DFT results

1. CdZrO3 (R-3): r2SCAN (remark: doubtful) hole effective mass (harmonic mean over directions) 1.752 mₑ
2. rutile vanadium(IV) oxide (P4$_2$/mnm): vdW-DF average DOS within approximately ±0.2 eV of the Fermi level 0.501 states/eV per atom, degree of spin polarisation around E$_F$ 99.06 %, largest on-site spin moment 1.041 μB
3. Li$_3$NbO$_4$ (trilithium niobate) (I-43m): DD-RSH-CAM theoretical VBM–CBM gap 7.30 eV
4. Ta$_8$Cr (I4/mmm): PBEsol min. optical phonon freq. at Γ (imag. as negative) 78.54 cm^-1
5. Co$_3$Zn$_2$Ge (P-3m1): optPBE-vdW formation energy from the elements -0.10 eV atom⁻¹
6. OsTlCl6 (R-3m): PBEsol formation energy from the elements -0.61 eV atom⁻¹
7. SrCaPb$_2$Se$_4$ (Imma): HSE06 formation energy from the elements -1.40 eV atom⁻¹
8. Ti$_5$Sn (Cmmm): SOGGA11 (remark: doubtful: the average over energy may be far from the value at the Fermi level itself, and can even change the other way) average DOS within approximately ±0.2 eV of the Fermi level 1.286 states/eV per atom
9. Zr$_4$VB$_3$N$_2$ (R-3m): PET-OMat-S (machine-learned potential) (remark: without LO-TO splitting) highest Γ-point phonon frequency 626 cm^-1
10. Co7Ag (Fm-3m): r2SCAN formation energy from the elements 0.21 eV atom⁻¹
11. ZnCu$_7$ (Fm-3m): OFR2 average DOS within approximately ±0.2 eV of the Fermi level 0.310 states/eV per atom
12. Mg$_2$SnO$_4$ (magnesium orthostannate) (C2/m), under uniaxial strain of -0.75% in the [100] direction: HSE06 volume per atom 11.7 Å³ per atom